Calculated properties

Sc-Ru-Zn compound Sc2RuZn2 [No. 139], (101) slab, 9.4-Å-thick slab by HSE12s (remark: doubtful: it includes the strain energy of another functional's geometry) => surface energy γ 1.80 J m-2
Ca-Mg-Y compound CaMg6Y2 [No. 191], (10-10) slab, 15.6-Å-thick slab by optB88-vdW => electron work function 3.84 eV
Co-Pt-Ni compound Co3Pt3Ni2 [No. 71] by hybrid DFT (HSE06) => magnetization M 1.12 μB per atom
Sr-Au-Ga-Sn compound SrAuGa2Sn [No. 44], (100) slab, 8.7-Å-thick slab by AM05 => electron work function 3.48 eV